DFT results

When Se at the Cl position (SeCl) in a sheet of Br1 Cl1 Zr1 (25% Se) is calculated with HISS (remark: doubtful), the EA is 4.3 eV.
We ran r2SCAN on the (010) face of orthorhombic Ge1 O4 Sr2 [Fddd] (13.0 Å film) and found that its EA is 2.2 eV.
When the (010) face of orthorhombic Ga1 O4 Ta1 [Pna21] (9.3 Å film) is calculated with HSE12, the EA is 4.1 eV.
We ran PBEsol on the (001) face of orthorhombic Cl3 Rb1 Sr1 [Pnma] (7.6 Å film) and found that its EA is 2.0 eV.
We ran HSEsol on the (010) face of monoclinic Al4 As1 Ga1 P4 [Cm] (7.8 Å film) and found that its EA is 4.2 eV.
We ran HSE06 on a (010)-oriented film of Fe2 O7 P2 (about 12 Å thick, with Sn for the outermost Fe) (remark: doubtful) and found that its EA is 2.4 eV.
When the (010) surface of BaFeN3 [C2/m] (4.4 Å film) is calculated with HSE06 (remark: doubtful), the EA is 2.6 eV.
When the (11-20) face of rhombohedral Al1 As3 In4 Sb2 [R3m] (4.4 Å film) is calculated with optPBE-vdW, the EA is 3.8 eV.
We ran HSE06 on the (100) surface of La2TaN3O [Immm] (4.0 Å film) and found that its EA is 1.2 eV.
When a sheet of Bi4Sb2Se4Te5 [Cm] (2 layers) is calculated with HSE06+D3 (remark: doubtful), the EA is 4.5 eV.
We ran PBEsol on the (010) face of monoclinic Nd1 O2 [C2/m] (4.0 Å film) and found that its EA is 2.9 eV.
When the (100) surface of Sr2TiPtO6 [I4/m] (11.0 Å film) is calculated with PBEsol, the EA is 4.9 eV.
When the (001) face of perovskite BiRhO3 (5.3 Å film) is calculated with HSE06, the EA is 3.3 eV.
When the (100) surface of NiGaO3 [R-3] (8.2 Å film) is calculated with PBEsol, the EA is 6.8 eV.
When the (010) face of monoclinic Cu1 Nb1 Te2 [P21/m] (5.7 Å film) is calculated with r2SCAN, the EA is 4.3 eV.
We ran HSE06 on the (10-10) face of rhombohedral F2 H1 Li1 [R-3m] (5.2 Å film) and found that its EA is 1.8 eV.
We ran r2SCAN on the (010) face of monoclinic K1 Rb1 Se5 [Cm] (8.4 Å film) and found that its EA is 3.1 eV.
When a (110)-oriented film of O2 Rb1 Sc1 (about 10 Å thick (on the ordered crystal's own axes), with Na for the outermost Rb) is calculated with r2SCAN, the EA is 1.6 eV.
When the (10-10) surface of VGaO3 [P63/mmc] (10.9 Å film) is calculated with r2SCAN, the EA is 4.1 eV.
We ran HISS on the (100) face of monoclinic Al2 Ga3 P5 [C2] (17.2 Å film) and found that its EA is 3.3 eV.
When the (11-20) face of rhombohedral As1 F6 Tl1 [R-3] (11.3 Å film) is calculated with mTASK, the EA is 2.1 eV.
When the (10-10) face of trigonal Ag1 Se2 Y1 [P-3m1] (13.9 Å film) is calculated with r²SCAN+D3(BJ)-ATM, the EA is 4.1 eV.
When the (11-20) surface of K3LaBr6 [R-3] (12.4 Å film) is calculated with HSE06, the EA is 2.2 eV.
When the (10-10) face of hexagonal O4 Si1 Ti1 [P63mc] (4.8 Å film) is calculated with mTASK, the EA is 4.2 eV.
We ran LDA on the (100) surface of AgCd2AlSe4 [I-42m] (9.0 Å film) and found that its EA is 5.0 eV.
We ran PBEsol on neutral antisite S on the Se sublattice (SSe) (site 2 of 2) in a sheet of S2 Se4 Zr3 (27-atom cell) and found that its EA is 5.2 eV.
When the (010) face of lithium azide (LiN3) [C2/m] (8.2 Å film) is calculated with r2SCAN, the EA is 1.8 eV.
We ran EV93 on the (110) face of monoclinic Bi2 Ge2 O7 [C2/m] (5.7 Å film) and found that its EA is 3.0 eV.
We ran HLE17 on the (100) face of orthorhombic Ag2 S3 Si1 [Cmc21] (17.1 Å film) and found that its EA is 4.8 eV.
When the (001) face of orthorhombic P1 Pd1 Sc1 [Pnma] (3.7 Å film) is calculated with PBEsol, the EA is 3.5 eV.
When a sheet of VPt3S4Se4 [Pm] (1 layer) is calculated with vdW-DF (remark: doubtful), the EA is 5.1 eV.
We ran r2SCAN on the (001) surface of GeSiO4 [P21/c] (7.0 Å film) and found that its EA is 3.8 eV.